First-principles data

At the DFT code (rVV10) level, Cd-MOF-74 with Ni substituted at 3 of the six metal sites and F on the linker rings shows an energy released on binding PH3 of 95.8 kJ/mol, a D_calc of 1.44 g/cc and a maximum free sphere diameter Df of 10 Å.
At the DFT code (rVV10) level, Mg-MOF-74 with Ni substituted at 3 of the six metal sites and H on the linker rings shows an energy released on binding PH3 of 87.6 kJ/mol, an energy released on binding CO2 of 50.8 kJ/mol and a maximum free sphere diameter Df of 10 Å.
According to PBE-D3, Mg-MOF-74 with Ni substituted at 1 of the six metal sites and F on the linker rings has an energy released on binding PH3 of 98.7 kJ/mol, an energy released on binding CO2 of 44.2 kJ/mol, a largest cavity diameter of 11.2 Å and a maximum free sphere diameter Df of 9.7 Å.